Computed values

Task: estimate the DFT-r2SCAN result for the neutral Al vacancy (V_{Al}) in In5AlP5Sb [#156] (48-atom cell) (remark: doubtful: the moment doesn't fit the electron count, so bands are partly filled on this k-mesh).
Answer: total magnetic moment per cell 1.444 μB and largest local spin magnetic moment μ_spin 0.372 μB